DFT results

formula; system; method; remark; ¹⁰¹Ru quadrupole coupling constant CQ [MHz]
α-aluminum(III) oxide; Ru-on-Al substitution, charge +1, spin 1, about C1 symmetry, nucleus: Ru with 6 O at 1.93 to 1.99 Å, part of the defect and with the most spin; DD-PBE0 on HSE06 geometries; not checked against measurements; 249